Computed values

Ca2BiO2(AsO4) (Cmc21, no. 36) by r²SCAN → mean Bader basin volume (Ca) 12.1 Å³, mean Bader basin volume (Bi) 20.4 Å³, mean Bader basin volume (As) 8.1 Å³, mean Bader basin volume (O) 15.7 Å³
Ta8Rh (I4/mmm, no. 139) by r²SCAN → interband ε2 (0.5 eV) 136, interband ε2 (0.75 eV) 54, interband ε2 (1 eV) 41, interband ε2 (1.25 eV) 39, interband ε2 (1.5 eV) 32, interband ε2 (2 eV) 22